According to rev-vdW-DF2, a sheet of ZrSe3 (P21/m) (2 layers) has a conduction band minimum below the vacuum level of 5.28 eV.